Computed values

At the ωB97M-V without VV10//ωB97X-D3(BJ) level, gaseous Mn(MeCp)(CO) (name: carbonyl(methylcyclopentadienyl)manganese) (remark: not checked against measurements) shows a mean static electronic polarizability of 18.0 Å³.
According to ωB97M-V without VV10//ωB97X-D3(BJ), gaseous Sc(SH)3 (name: tris(sulfanyl)scandium) (remark: not checked against measurements) has a mean static electronic polarizability of 15.5 Å³.
According to ωB97M-V without VV10//ωB97X-D3(BJ), gaseous Te(SiMe3)F (name: fluoro(trimethylsilyl)tellurium) (remark: not checked against measurements) has a mean static electronic polarizability of 15.7 Å³.
At the ωB97M-V without VV10//ωB97X-D3(BJ) level, gaseous ZrCp2Cl (name: chlorobis(cyclopentadienyl)zirconium) (remark: not checked against measurements) shows a mean static electronic polarizability of 22.9 Å³.